| Compound | Symmetry | Functional | Result |
|---|---|---|---|
| NbPdGa | Fmm2 | HISS | calculated VBM–CBM gap 0.0 eV |
| D1a WNi4 | - | BLYP | electronic density of states near the Fermi level (within about 0.2 eV) 0.996 states/eV per atom |